HISS predicts that Sn2PbSi5 (space group P-42m) has a calculated electronic band gap of 0.75 eV.
DFT-PBEsol predicts that Ti2MnVPt4 (space group Cmmm) (remark: doubtful) has an isotropic aggregate VP of 5.138 km/s, a transverse wave speed cT in a polycrystalline solid of 2.840 km/s and a ΘD (elastic) of 387.9 K.
WC gives Ti₂Sn (space group #139) a density of states N(E) averaged over approximately EF ± 0.2 eV of 1.093 states/eV per atom and a mean carrier speed at the Fermi energy of 1.860 10⁵ m/s.
RPA@PBEsol gives Ni₃Si (space group #225) (remark: doubtful: it includes the strain energy of another functional's geometry) a formation energy per atom of -0.31 eV atom⁻¹. As measured, Ni3Si (Pm-3m) has a formation enthalpy of -0.386 eV/atom (298 K).
r2SCAN+D3(BJ) predicts that MgRh₅ (space group #189) has a formation energy per atom of -0.11 eV atom⁻¹.
PBEsol+D3(BJ) predicts that BaCuZnSn (space group #160) has a V/N of 23.8 A^3/atom.
DSH gives Cd2MnCl6 (space group P-31m) a calculated electronic band gap of 6.12 eV.
DFT-PBEsol predicts that ZnTe (space group #186) has a lowest Γ-point phonon frequency excluding acoustic modes (imaginary reported as negative) of 17.03 cm^-1.
rSCAN gives Cs₂RuZnC₆N₆ (space group #225) (remark: doubtful: it includes the strain energy of another functional's geometry) a formation energy per atom of -0.29 eV atom⁻¹.
DFT (LDA) gives MgTiF₆ (space group #225) (remark: doubtful: it includes the strain energy of another functional's geometry) a formation energy per atom of -3.70 eV atom⁻¹.
DFT-PBEsol gives AgRhS₂ (space group #166) a bulk modulus K of 104 GPa.
rVV10 gives NbO₂ (space group #194) a calculated electronic band gap of 0.00 eV. Experiment gives NbO2 (I41/a) a band gap of 0.88 eV.
MACE-MPA-0 (machine-learned potential) predicts that RbZnAuS₂ (space group #67) (remark: without LO-TO splitting) has a highest optical phonon frequency at Γ of 325 cm^-1.
SevenNet-l3i5 (machine-learned potential) gives Hf₃Ru₂Ir (space group #123) a formation energy per atom of -0.85 eV atom⁻¹.
PET-MAD-S 1.6 (machine-learned potential) gives ScZrIn6 (space group P4/mmm) a formation energy per atom of -0.36 eV atom⁻¹.
DFT-r2SCAN gives Ca2Mg2AsS2Cl (space group Imm2) a lowest Γ-point phonon frequency excluding acoustic modes (imaginary reported as negative) of -90.38 cm^-1, an average ε∞ of 5.326 and a n_avg (long-wavelength limit, mean over directions) of 2.308.